Computed values

Task: estimate the SOGGA result for the manganese rhodium telluride MnRhTe (space group F$\bar{4}$3m).
Answer: DOS within ~0.2 eV of E$_F$ 0.408 states/eV per atom, mean Fermi speed 5.026 10⁵ m/s, spin polarization ratio near the Fermi energy 95.27 %, Hill-averaged shear modulus G$_H$ 29.22 GPa, Young's modulus E in the Hill approximation 81.74 GPa and elastic constant C$_{11}$ 163.8 GPa

Task: estimate the TM result for the aluminum tin sulfide Al$_2$SnS (space group I$\bar{4}$2d).
Answer: CBM effective mass 0.31 m_e